With DFT-PBEsol, we obtain for Ti_Co at the Σ11 (113)[1-10] symmetric tilt grain boundary in CaF2-type CoSi2 (one solute atom per 0.94 nm²) (remark: not checked against measurements; the solute relaxes over 1 Å off that site) a segregation energy from a substitutional site in bulk CoSi2 (negative if bound) (most stable site) of -1.32 eV.